Formula; Case; Functional; Remark; Segregation energy from an interstitial site in bulk Ru (negative if bound) (most stable site) [eV]
N at the [1-210](20-21) STGB in hcp Ru (tilt axis [1-210], boundary plane (20-21)); one solute per 0.72 nm² of boundary area; RPBE; the same calculation in r2SCAN missed its lab check; -1.16